DFT results

PBE+D3(BJ) run on SbVO4 in P-6m2 finished: magnetic moment = 0.08 μB/atom
PBEsol run on VNbO4 in I-4m2, (100) biaxial strain, ε = +1% finished: magnetic moment = 0.31 μB/atom
r²SCAN run on Rb3Mn8O17 in Cm finished: magnetic moment = 0.89 μB/atom
LDA run on Fe2CoPtB2 in Fmm2, on the lattice of Fe2CoNiB2 finished: magnetic moment = 0.43 μB/atom
PBE run on CaMnSi in P4/nmm finished: magnetic moment = 0.65 μB/atom
BLYP run on FeCoZnSi in F-43m finished: magnetic moment = 0.93 μB/atom
LDA run on MnFe2Pt in Pmm2, uniaxial strain ε = -1.5% along [010] finished: magnetic moment = 2.21 μB/atom
PBE run on Ti4Fe6CoGe6 in Im-3m finished: magnetic moment = 0.30 μB/atom
rVV10 run on WVS3Se in P3m1, on the lattice of WMoS3Se finished: magnetic moment = 0.14 μB/atom
PBE+U run on Ba4V7O16 in I-43m finished: magnetic moment = 0.41 μB/atom
LDA run on CoPt6Si in P4/mmm finished: magnetic moment = 0.00 μB/atom
LDA run on FeCoPdRh in Pmmm finished: magnetic moment = 1.29 μB/atom
revPBE run on ScV3As5 in P-62m finished: magnetic moment = 0.33 μB/atom
optB88-vdW run on Sc2TiBiO6 in R3 finished: magnetic moment = 0.10 μB/atom
PBE run on Mn2SeSO8 in Amm2, spins ferromagnetic finished: magnetic moment = 0.83 μB/atom
AM05+U run on Li3Fe3PdO8 in R-3m, (0001) biaxial strain, ε = -0.8% finished: magnetic moment = 1.00 μB/atom